Calculated properties

formula	space group	system	functional	remark	result
Hf2RuNi	P4/mmm, #123	at the lattice parameters of Hf2RuRh	DFT-LDA	-	calculated bandgap 0.00 eV
Mg7Sn	Fm-3m, #225	-	PBEsol+D3	doubtful: the k-mesh, or the interpolation on it, may be too coarse	density of electronic states g(E) within roughly 0.2 eV on either side of the Fermi level 0.458 states/eV per atom
SeS	P1, #1	-	r2SCAN+rVV10	doubtful: it relaxed to a cell whose proportions differ from the given one's by over 8%	volume per atom 25.7 A^3/atom
A15 Mo3Al	-	-	GGA-PBEsol	-	density of electronic states g(E) within roughly 0.4 eV on either side of the Fermi level 0.429 states/eV per atom; isotropic shear modulus μ (Hill approximation) 131.0 GPa; VRH Young's modulus 332.6 GPa; second-order elastic constant C11 460.8 GPa; second-order elastic constant C12 129.9 GPa; second-order elastic constant C44 112.0 GPa